Simulation summary

Formula	System	Method	Wiberg bond order between the central B and the leaving O	IAO partial charge of the central B [e]	IAO charge on the leaving O [e]
the intermediate in the aqueous cleavage of the B-O bond of B(OH)F-OSi(OH)3 (a cluster model of borosilicate glass) by OH⁻ with N(CH3)4⁺	3 further explicit waters, etchant at 1 mol/L, its parts already together, associative path; at this point: adduct	ωB97M-V/SMD//B3LYP-D4	0.78	0.93	-0.91